gaseous PH2(OSiMe3), name: (trimethylsiloxy)phosphine; binary-encounter-Bethe (BEB) theory on Hartree-Fock orbitals with an ωB97M-V threshold (remark: not checked against measurements); electron-impact ionization rate coefficient (Maxwellian electrons, kT = 2 eV) 3.4e-16 m³/s; electron-impact ionization rate coefficient (Maxwellian electrons, kT = 3 eV) 2.9e-15 m³/s; electron-impact ionization rate coefficient (Maxwellian electrons, kT = 5 eV) 2e-14 m³/s; electron-impact ionization rate coefficient (Maxwellian electrons, kT = 10 eV) 1.1e-13 m³/s
molybdenum [Im-3m, no. 229], (12 5 5) surface plane, vicinal to (211), no surface reconstruction; LDA on rescaled PBEsol geometries (remark: not checked against measurements); surface energy 3.48 J/m²
gas-phase ligand exchange Ru(EtCp)(dmpd) + AlH3 → RuH(dmpd) + AlH2(EtCp), dmpd: 2,4-dimethylpentadienyl; transition-state theory with Eckart tunneling on r²SCAN-D4//ωB97X-D3(BJ) (remark: not checked against measurements; in ωB97M-V at 300 °C it's limited by the products' separation, so only an upper bound; one step's saddle wasn't found in DFT); log10 of the rate constant in cm³ molecule⁻¹ s⁻¹ (100 °C, high-pressure limit) -34.3; log10 of the rate constant in cm³ molecule⁻¹ s⁻¹ (200 °C, high-pressure limit) -28.3; log10 of the rate constant in cm³ molecule⁻¹ s⁻¹ (300 °C, high-pressure limit) -24.4; log10 of the rate constant in cm³ molecule⁻¹ s⁻¹ (400 °C, high-pressure limit) -21.7
Si(100)-(2×1) slab with one NH2 at the same end of every dimer in a row and one H at the opposite end, Cl atom (bonded to Si of the surface) of reacted ClF3 (split into Cl (on Si) and 3 × F (on Si)), adsorbate coverage of 0.85 per nm²; r²SCAN ΔSCF on r²SCAN+rVV10 geometries (remark: other products may be lower); core-level Cl 2p3/2 binding energy (from the vacuum level of the adsorbate-free surface, calibrated to one measured line) 204.13 eV
initially bare CoSi2(111), ending in a Si-Co-Si trilayer, after adsorbing 24.6 H per nm², removal of one surface atom as CoH(g), in-plane supercell area: 1.10 nm2; rev-vdW-DF2//r²SCAN+rVV10 (remark: not checked against measurements; a rebuilt layer, which a real surface needn't reach; an upper bound); removal energy (at the easiest site found, with any ligands taken from the surface) 4.86 eV
gaseous MgCp(SH), name: (cyclopentadienyl)(sulfanyl)magnesium; ωB97X-D3(BJ); Hirshfeld charge on the Mg atom 0.52 e; Hirshfeld charge on the cyclopentadienyl ligand -0.19 e; Hirshfeld charge on the sulfanyl ligand -0.34 e
amorphous InGaZnO4 of low density (5.24 g/cm³), Zn atom (with a share of the trapped electrons; neighbours O at 1.94 and 2.07 Å; nearest metal Ga at 2.51 Å; 1.57 Å from the defect) at an O vacancy (charge 0; the missing O was bonded to 1 In, 1 Ga and 1 Zn; nearest metals Zn at 1.6 Å, Ga at 1.8 Å, In at 2.5 Å, Zn at 2.6 Å and In at 3.1 Å); LAK ΔSCF on r²SCAN geometries (remark: not checked against measurements; a learned potential made the glass); core-level Zn 2p binding-energy shift (relative to its element's mean in the defect-free film) 0.41 eV
tricarbonyl(1,3-cyclohexadiene)ruthenium adsorbed on bare α-MoO3(010), molecular adsorbate, areal density 0.77 nm⁻²; r²SCAN+rVV10 (remark: the gap nearly closes, so it's sensitive to the cell and method); deformation energy of the surface 0.03 eV; deformation energy of the adsorbate 0.02 eV; interaction energy of the deformed adsorbate and surface -0.59 eV; nonlocal dispersion term of the adsorption energy -0.40 eV
ordered Sc0.125Al0.875N [Cm, no. 8], Hf incorporated on the Al sublattice, ordered alloy, Wyckoff position 2a, coordinated by 4 N at an average distance of 1.91 Å; DD-RSH-CAM (remark: a lower state may be missing; this method missed its lab check on levels); emission width at 300 K (hole capture at charge 0) 0.67 eV
a-InGaZnO (In:Ga:Zn = 1:2:1), O atom (bonded to 1 In and 3 Ga; to 1 In and 2 Ga without the defect; 2.47 Å from the defect) at interstitial H (charge -1; as H on metal; nearest metals Zn at 1.7 Å, Ga at 1.9 Å, Zn at 2.6 Å, Ga at 2.9 Å and In at 3.0 Å); HSE06 on r²SCAN geometries (remark: such values missed their lab check; a learned potential made the glass; usually not the lowest form at this charge; includes a lasting rearrangement of the glass); quadrupole coupling C_Q of ¹⁷O 3.72 MHz
NH3/monoclinic ZrO2(001) adsorption system, bare surface, molecular adsorbate, areal density 0.93 nm⁻²; r²SCAN+rVV10 (remark: the surface is metastable, as it has a lower form); deformation energy of the surface 0.17 eV; deformation energy of the adsorbate 0.01 eV; interaction energy of the deformed adsorbate and surface -1.69 eV; nonlocal dispersion term of the adsorption energy -0.16 eV; zero-point energy change on adsorption 0.12 eV; highest harmonic wavenumber of the adsorbate 3542 cm-1
SiI adsorbed on the (110) facet of Mo5Si3 with Si as the terminating layer; rev-vdW-DF2 (remark: this method missed its lab check); formation energy (against SiH4(g), HI(g) and H2(g)) -1.58 eV
gas-phase reaction GaH2I → GaH2 + I; r²SCAN-D4//PBE0-D3(BJ) (remark: not checked against measurements); bond dissociation enthalpy at 298 K 314.1 kJ/mol
the reaction Al(C2H5)2Cl* → Al(C2H5)Cl* + C2H5* on Al/Rh-terminated RhAl(110); harmonic transition-state theory on optB88-vdW//rev-vdW-DF2 (remark: the same calculation in rev-vdW-DF2 missed its lab check on barriers); log10 of the forward rate constant in s⁻¹ (200 °C) 10.0; log10 of the forward rate constant in s⁻¹ (300 °C) 10.6; log10 of the forward rate constant in s⁻¹ (400 °C) 10.9; log10 of the backward rate constant in s⁻¹ (300 °C, per site at unit coverages) 7.9; log10 of the reaction probability per collision from the gas (300 °C) 0.0
gas-phase dissociative ionization e⁻ + RuMeF2 → RuF2 + CH3⁺ + 2 e⁻; r²SCAN-D4//ωB97X-D3(BJ) (remark: not checked against measurements); thermochemical threshold energy at 0 K 12.21 eV
perovskite (SrTiO3)_8 cell with N occupying 2 of the O positions and 1 more left vacant, most stable of the arrangements considered, mechanically free, symmetry Pm; r²SCAN+rVV10 (remark: not checked against measurements); mean bond length of Sr 2.748 Å; shortest bond of Sr 2.558 Å; effective coordination number of Sr 11.2; largest displacement of Sr from its ideal site 0.10 Å; mean bond length of Ti 1.942 Å; shortest bond of Ti 1.779 Å
TiSi [Pnma], antisite disorder, long-range order parameter 0.50, where 1 is ordered and 0 random; DFT-PBEsol (remark: the lattice partly rebuilt itself on relaxing; a cell changed shape, which a film might not allow); root-mean-square displacement of the atoms from their lattice sites 0.90 Å; largest principal strain against the perfect crystal at equal volume (in any cell, uncertain by up to 2 points) 16.0 %
CH3CHCH adsorbed on the (110) facet of Al3Ti with Al as the terminating layer; RPBE//rev-vdW-DF2 (remark: the same calculation in rev-vdW-DF2 missed its lab check); formation energy (against CH4(g) and H2(g)) 3.59 eV
gas-phase reaction ZnMe(CF3) → ZnMe + CF3; r²SCAN-D4//PBE0-D3(BJ) (remark: the same calculation in ωB97M-V missed its lab check); bond dissociation enthalpy at 298 K 288.9 kJ/mol
slab model of the orthorhombic Pca21 Hf0.5Zr0.5O2 (010) surface (free-standing, 2 cation layers), polar axis c, Hf and Zr in alternate planes, in-plane lattice relaxed, with areas as cut, bare; PBEsol on r²SCAN+rVV10 geometries (remark: not checked against measurements; the film left that phase as it relaxed, and what it became depends on the search); excess energy per surface area (mean of both faces, relative to the crystal) 1.548 J/m²; energy relative to the bulk monoclinic (P21/c) phase 1338.7 meV per cation; magnitude of the difference between its faces' vacuum levels 0.00 eV
Cl adatom on bare TiN(100); rev-vdW-DF2 (remark: the same calculation in r2SCAN+rVV10 missed its lab check on barriers; the program warned about an electronic state); hopping diffusion barrier in the easiest direction 0.309 eV
the reaction SiH2I* → SiHI* + H* on Si-terminated C49-TiSi2(021) (axes a < c < b); optB88-vdW//rev-vdW-DF2 (remark: not checked against measurements); reaction energy (each species adsorbed separately) -0.16 eV
SiOCH model surface of methylated a-SiO2 (2.8 Si-CH3/nm², 1.4 OH/nm²), reaction O-H* + SiMe2Cl2 → O-SiMe2Cl* + HCl (SiMe2Cl2 = dichlorodimethylsilane), lateral cell area 1.45 nm², under 10 Pa of gas; transition-state theory on optB88-vdW//r²SCAN+rVV10 (remark: not checked against measurements; one patch of a glass that a learned potential made; the slab may have a lower form); Arrhenius activation energy of desorption of the gaseous product (250 °C) 0.29 eV; log10 of the rate constant of desorption of the gaseous product in s⁻¹ (250 °C) 11.8
atomic hydrogen adsorbed on a freestanding monolayer of gray arsenic; r²SCAN+rVV10+SOC (remark: such values missed their lab check); transition level above valence band (+1/0) 0.55 eV; transition level below conduction band (+1/0) 1.25 eV; transition level relative to the vacuum level (+1/0) -5.00 eV; transition level above valence band (0/-1) 1.39 eV; transition level below conduction band (0/-1) 0.41 eV; transition level relative to the vacuum level (0/-1) -4.16 eV
organosilicate glass (SiCOH) with CH3/Si = 1/3 (Si30C10O55H30 model), reaction Si-O + NH3 → Si-NH2 + H-O of one molecule with one Si-O bond, after reaction at a typical 1.61 Å bond between the Si under attack (4 O neighbors) and the leaving O (2 Si neighbors, bond angle 132°); r²SCAN+rVV10 (remark: the glass is a bond-switching model); distance from the attacked Si to the leaving O 3.67 Å; distance from the attacked Si to the molecule's N 1.71 Å; distance from the molecule's N to the transferred H 1.56 Å; distance from the leaving O to the transferred H 1.01 Å
a 4-layer stack of BN in Ab Bc Ab Bc stacking, sites lettered from the bottom, anions in capitals; r²SCAN+rVV10 (remark: not checked against measurements); interlayer binding energy (per interface) 21.26 meV/Å²
a-InGaZnO (In:Ga:Zn = 1:3:2), O atom (bonded to 1 Ga and 2 Zn at 1.79 to 2.01 Å), quenched, defect-free, sample ID 1; LAK on r²SCAN geometries (remark: such values missed their lab check; a learned potential made the glass); quadrupole coupling C_Q of ¹⁷O 3.20 MHz
vanadium disilicide [P6_222, no. 180], off-stoichiometric, +0.2 at.% V; r²SCAN + transition-state theory with r²SCAN vibrations (remark: this method missed its lab check on diffusion in compounds; leaves out a mechanism that could be faster; a lower path may exist); Arrhenius activation energy at 300 °C of the net-transport (not tracer) diffusivity of V (in the basal plane) 5.73 eV; log10 of the net-transport (not tracer) diffusivity of V in cm²/s at 100 °C (in the basal plane) -77.9; log10 of the net-transport (not tracer) diffusivity of V in cm²/s at 300 °C (in the basal plane) -50.9; log10 of the net-transport (not tracer) diffusivity of V in cm²/s at 400 °C (in the basal plane) -43.4; prefactor of the net-transport (not tracer) diffusivity of V (in the basal plane) 0.3 cm²/s; activation volume of the net-transport (not tracer) diffusivity of V (in the basal plane) 0.69 atomic volumes
Zr in place of Hf at the 180° domain wall on (010) in polar orthorhombic (Pca21) HfO2, with the tetragonal pattern reversed and the polar layers in register, which is locally Pbca, at +1% biaxial strain across the polar axis, charge 0, defect at (0, 0, 0) of the non-polar parent's cell, one defect per 53 Å² of wall; r²SCAN+rVV10; shortest bond of Zr (at its best place at the wall) 2.05 Å; Bader charge of Zr (at its best place at the wall) 2.70 e; shortest bond of Zr (in its preferred domain) 2.04 Å; Bader charge of Zr (in its preferred domain) 2.70 e
Ge-doped GaAs (F-43m, 6.25% of Ga sites substituted, 1.4×10²¹ cm⁻³), periodic dopants in charge state q = 0, undoped lattice parameters from r2SCAN, w/o SOC; HSE06 on r²SCAN geometries (remark: this method missed its lab check); calculated change in the band gap on doping (between the host-like band edges) -0.237 eV
CH2CO adsorbed on Ir(111) precovered with 15.5 Zn per nm², 1.03 nm² cell; rev-vdW-DF2; net Bader charge on the adsorbate -0.84 e; work function change on adsorption 0.07 eV; highest harmonic wavenumber of the adsorbate 3082 cm-1
gas-phase dissociative ionization e⁻ + SnMe2(OMe)2 → SnMe2(OMe)⁺ + OCH3 + 2 e⁻; r²SCAN-D4//ωB97X-D3(BJ) (remark: not checked against measurements); thermochemical threshold energy at 0 K 9.77 eV